Simulation summary

With DFT-r2SCAN, we obtain for Cu₂Cr₃TiSe₈ [R-3m, #166] a width of the hyperbolic range of photon energy of 0.00 eV, a chroma C* of 3, a lightness L* of 68, a redness a* of -1, a yellowness b* of 3 and a least plasma energy over polarisations of 1.99 eV.

With DFT-r2SCAN, we obtain for C15b YMgNi₄ a width of the hyperbolic range of photon energy of 0.00 eV, a chroma C* of 11, a lightness L* of 82, a redness a* of 2, a yellowness b* of 11 and a least plasma energy over polarisations of 3.59 eV.

With DFT-r2SCAN, we obtain for ScTi₂O₅ [C2/c, #15] a width of the hyperbolic range of photon energy of 0.00 eV, a chroma C* of 5, a lightness L* of 42, a redness a* of -5, a yellowness b* of -2 and a share of sunlight that a flat surface absorbs of 80 %.

With DFT-r2SCAN, we obtain for TaPd [P4/nmm, #129] a width of the hyperbolic range of photon energy of 0.00 eV, a chroma C* of 3, a lightness L* of 79, a redness a* of -3, a yellowness b* of -1 and a least plasma energy over polarisations of 3.73 eV.

With DFT-r2SCAN, we obtain for FeCo₅Al₄ [P4/mmm, #123] a width of the hyperbolic range of photon energy of 0.00 eV, a chroma C* of 2, a lightness L* of 76.8, a redness a* of 0.00, a yellowness b* of 2 and a least plasma energy over polarisations of 2.87 eV.

With DFT-r2SCAN, we obtain for ErCu₂Ga₂ [P4/nmm, #129] a width of the hyperbolic range of photon energy of 0.00 eV, a chroma C* of 13, a lightness L* of 79, a redness a* of 7, a yellowness b* of 11 and a least plasma energy over polarisations of 6.22 eV.

Calculations on Ba₅Al₉ [R-3m, #166] with DFT-r2SCAN yield a width of the hyperbolic range of photon energy of 0.07 eV, a chroma C* of 2, a lightness L* of 78, a redness a* of 0.00, a yellowness b* of -2 and a least plasma energy over polarisations of 1.15 eV.

With DFT-r2SCAN, we obtain for CaPdPb [P-62m, #189] a width of the hyperbolic range of photon energy of 0.00 eV, a chroma C* of 11, a lightness L* of 82, a redness a* of -6, a yellowness b* of 9 and a least plasma energy over polarisations of 3.35 eV.

With r2SCAN+rVV10, we obtain for InTi₃Se₆ [P-3m1, #164] a width of the hyperbolic range of photon energy of 0.00 eV, a chroma C* of 11, a lightness L* of 67, a redness a* of 8, a yellowness b* of 7 and a least plasma energy over polarisations of 0.62 eV.

Calculations on Sc3CoSi3 [C2/m] with DFT-r2SCAN yield a width of the hyperbolic range of photon energy of 0.00 eV, a chroma C* of 1, a lightness L* of 72, a redness a* of 0.00, a yellowness b* of -1 and a least plasma energy over polarisations of 1.19 eV.

With DFT-r2SCAN, we obtain for Sc₄Al₂O [I4/mmm, #139] a width of the hyperbolic range of photon energy of 0.00 eV, a chroma C* of 2, a lightness L* of 75, a redness a* of 2, a yellowness b* of 1 and a share of sunlight that a flat surface absorbs of 46 %.

With r2SCAN+rVV10, we obtain for NaZn₄Sb₃ [P6₃/mmc, #194] a width of the hyperbolic range of photon energy of 0.00 eV, a chroma C* of 6, a lightness L* of 72.2, a redness a* of -2, a yellowness b* of -6 and a share of sunlight that a flat surface absorbs of 59 %.